First-principles data

Zr6Al2P (P-62m) | r2SCAN+D3(BJ) | heat of formation -0.7 eV/atom
Si3C2Ge (I-4m2) | DFT (LDA) (remark: doubtful: it includes the strain energy of another functional's geometry) | heat of formation 0.2 eV/atom
LaBa3O4 (I4/mmm, no. 139) | MACE-MPA-0 (machine-learned potential) | heat of formation -2.7 eV/atom
Ba8Zn3Cd (C2/m) | DFT-r2SCAN | heat of formation -0.2 eV/atom
ordered Mg0.4Zn0.6O (Cm, no. 8) | MACE-MPA-0 (machine-learned potential) | heat of formation -2.0 eV/atom
PbHfGe2O8 (Cmmm, no. 65) | DFT (LDA) | heat of formation -2.2 eV/atom
Nb2ZrTiS4Se4 (C2/m) | optB88-vdW | heat of formation -1.2 eV/atom
ordered ZrNbAl0.5Ga0.5 (Cmcm, no. 63) | r2SCAN+SOC | heat of formation -0.4 eV/atom
ordered Fe3Ga1.5Al0.5V (Immm, no. 71) | DFT-r2SCAN (remark: doubtful) | heat of formation -0.1 eV/atom
PtNb (P4/mmm, no. 123) | DFT-r2SCAN | heat of formation -0.7 eV/atom
Ga2AlPd3O6 (C2/m, no. 12) | DFT-PBEsol | heat of formation -1.5 eV/atom
Hf2SnSe4Te2 (P3m1) | HSE06+D3(BJ) (remark: doubtful: it includes the strain energy of another functional's geometry) | heat of formation -1.0 eV/atom